Simulation summary

## trigonal Fe3GaSi2 (P-3m1, #164)
DFT-r2SCAN results
net moment: 0.00 μB per atom

## trigonal SrBi2O6 (P-31m, #162)
HSEsol results
net moment: 0.00 μB per atom

## zinc-blende InSb (F-43m), interstitial H
a hydrogen-like model (on r2SCAN's band mass) results
remark: a hydrogen-like estimate
defect's donor level, below the conduction-band bottom: 0.00 eV
defect's deepest level, from the nearer band edge: 0.00 eV

## Fe2CuGe2 (Pmma), compare: mixture
LDA against the same mixture relaxed again results
energy in LDA above the mixture of its competing phases: -142 meV per atom

## tetragonal Sr2V5O9 (P4/mmm, #123)
DFT-PBEsol results
energy of formation: -2.61 eV per atom

## orthorhombic Ta3O8 (Pmma, #51)
DFT-HSE06 results
calculated band gap: 0.00 eV

## LaPt2Al3 (P6/mmm), neutral Al vacancy
DFT-r2SCAN results
change of the net moment by a vacancy: 0.00 μB

## orthorhombic Ce3FeC3 (Cmcm, #63)
DFT-r2SCAN results
energy of formation: -0.24 eV per atom

## rhombohedral Li2Cu3Ge (R-3m, #166)
r2SCAN+rVV10 results
bulk modulus: 86 GPa

## chalcopyrite ZnGeSb2 (I-42d, #122), (110) surface plane
DFT-r2SCAN results
remark: on (110), O next to Ge, H to Sb
barrier to splitting gaseous H2O in r2SCAN: 0.42 eV
barrier to splitting adsorbed H2O in r2SCAN: 1.06 eV
transition-state energy for splitting H2O in r2SCAN: 0.424 eV
energy of H2O's fragments side by side in r2SCAN: -0.55 eV

## monoclinic Cu2Ga2TeSe3 (C2, #5)
DFT-r2SCAN results
volume: 23.1 Å³ per atom

## monoclinic Al7W8MoO32 (Cm, #8)
r2SCAN+U results
largest atomic moment: 1.62 μB
magnetisation: 0.00 T